{"compound": "α-cristobalite SiO2(101) with a single-silanol density of 4.9 nm⁻²", "system": "band of the bend of OH bonded to Si (mixed with the Si-O stretch of OH bonded to Si; motion of the slab's own bonds; 2 modes per cell) at the reacting site after the step O-MoOCl3* + H → O-MoOCl2* + HCl (earlier: MoOCl4 binds at O-H and loses Cl as HCl), 1.6 nm² cell", "method": "r2SCAN+rVV10", "remark": "not checked against measurements; the product may have lower forms", "infrared intensity I⊥ (per cell, field perpendicular to the surface plane) [km/mol]": 290}
{"compound": "hydroxylated α-Al2O3(0001), with 15.3 bridging OH per nm²", "system": "band of the bend of OH bonded to two Al (the higher in wavenumber of 2 such; 2 modes per cell) at the reacting site before the step O-SiMe3* + TiCl4 → O-TiCl3* + SiMe3Cl (earlier: SiMe3(NMe2) binds at O-H and loses NMe2 as HNMe2), 1.4 nm² cell", "method": "PBEsol", "remark": "not checked against measurements; rough, from few k-points", "per-cell infrared absorption intensity summed over x and y in the surface plane [km/mol]": 160}
{"compound": "(001) face of silicon (2×1 structure, rest of the surface covered with H)", "system": "band of the bend of SiH bonded to three Si (the lower in wavenumber of 2 such; one mode per cell) at the reacting site after the step BH3(g) → BH2* + H* (at neighbouring atoms of two dimers in one row (bare Si and bare Si)), 2.4 nm² cell", "method": "r2SCAN+rVV10", "remark": "not checked against measurements; the product may have lower forms", "infrared intensity I⊥ (per cell, field perpendicular to the surface plane) [km/mol]": 0.1}
{"compound": "bare Mo(110) surface", "system": "band of the antisymmetric Si-C stretch of CH3 bonded to Mo and Si (one mode per cell) at the reacting site after the step SiMe3(NMe2) → SiMe3* + NMe2*, 1.1 nm² cell", "method": "PBEsol", "remark": "not checked against measurements; the product may have lower forms", "infrared intensity I⊥ (per cell, field perpendicular to the surface plane) [km/mol]": 0.0}
{"compound": "β-Si3N4(10-10) surface terminated with 4.5 NH2 and 4.5 NH per nm²", "system": "band of the antisymmetric C-H stretch of CH3 bonded to Si (6 modes per cell) at the reacting site after the step N-H* + SiMe3(NMe2) → N-SiMe3* + HNMe2, 1.3 nm² cell", "method": "PBEsol", "remark": "not checked against measurements; the product may have lower forms", "infrared intensity I⊥ (per cell, field perpendicular to the surface plane) [km/mol]": 15}
{"compound": "Ru(0001) with a (2×2) O adlayer at quarter-monolayer coverage in hcp hollows", "system": "band of the umbrella of CH3 bonded to Pt (2 modes per cell) at the reacting site after the step Pt(MeCp)Me3 → Pt(MeCp)Me2* + Me*, 1.0 nm² cell", "method": "PBEsol", "remark": "not checked against measurements; the product may have lower forms", "infrared intensity I⊥ (per cell, field perpendicular to the surface plane) [km/mol]": 0.1}
{"compound": "Ge(110) covered with hydrogen except at the reacting site", "system": "band of the Ge-H stretch of GeH bonded to three Ge (3 modes per cell) at the reacting site after the step BH3(g) → BH2* + H* (at two bonded surface atoms (bare Ge and bare Ge)), 1.4 nm² cell", "method": "rev-vdW-DF2", "remark": "not checked against measurements; the product may have lower forms", "infrared intensity I⊥ (per cell, field perpendicular to the surface plane) [km/mol]": 28}
{"compound": "hydroxylated monoclinic HfO2(-111), with 2.3 terminal OH and 2.3 bridging OH per nm²", "system": "band of the bend of OH bonded to Hf (one mode per cell) at the reacting site before the step O-H* + Si2Cl6 → O-Si(SiCl3)Cl2* + HCl (SiCl3 = trichlorosilyl), 1.3 nm² cell", "method": "PBEsol", "remark": "not checked against measurements; rough, from few k-points", "per-cell infrared absorption intensity summed over x and y in the surface plane [km/mol]": 74}
{"compound": "(0001) face of 4H-SiC with each surface silicon capped by a single hydrogen atom", "system": "band of the skeletal bend at N bonded to two C and Hf (mixed with the skeletal bend at Hf bonded to three N and Si; torsion of CH3 bonded to N; 2 modes per cell) at the reacting site after the step Si-H* + Hf(NMe2)4 → Si-Hf(NMe2)3* + HNMe2, 1.0 nm² cell", "method": "rev-vdW-DF2", "remark": "not checked against measurements; the product may have lower forms; less sure, as it couples to atoms that were held", "infrared intensity I⊥ (per cell, field perpendicular to the surface plane) [km/mol]": 0.0}